First-principles data

Compound  Symmetry  Method  Result
Pb3BiNiNb3O13  P1  r²SCAN  shear modulus μ 51 GPa; Young's modulus 130 GPa
Cd3Si2As2Te4  I-42d  r2SCAN+rVV10  bulk modulus 45 GPa
YRhTe  F-43m  r²SCAN  magnetic moment per atom 0.00 μB per atom
argutite (germanium dioxide)  -  strained cells' stresses (r2SCAN)  longitudinal elastic modulus (AMSET input) 450 GPa